Calculated properties

Calculations on the band of the bend of SiH bonded to three Si (4 modes per cell) at the reacting site after the step SbH3(g) → SbH2* + H* (at two bonded surface atoms (bare Si and bare Si)) on otherwise H-covered Si(110) (1.3 nm² cell) with rev-vdW-DF2 (remark: not checked against measurements; the product may have lower forms) yield an IR intensity per cell with the field normal to the surface of 1.9 km/mol.
With rev-vdW-DF2, we obtain for the band of the O-H stretch of hydrogen-bonded OH bonded to Si (the lower in wavenumber of 2 such; one mode per cell) at the reacting site after the step Hf-O-H* + SiCl4 → Hf-O-SiCl3* + HCl (earlier: HfCl4 binds at O-H and loses Cl as HCl, then H2O replaces the grafted group's Cl with OH, releasing HCl (three times)) on α-cristobalite SiO2(101) with 4.9 single silanols per nm² (1.6 nm² cell) (remark: not checked against measurements; the product may have lower forms) an IR intensity per cell with the field normal to the surface of 95 km/mol.
With rev-vdW-DF2, we obtain for the band of the Si-O stretch of OH bonded to Si (mixed with the antisymmetric Si-N stretch of NH bonded to two Si; motion of the slab's own bonds; 15 modes per cell) on β-Si₃N₄(0001) with OH and NH coverages of 6.0 and 6.0 nm⁻² (1.5 nm² surface cell) (remark: not checked against measurements) an IR intensity per cell with the field normal to the surface of 270 km/mol.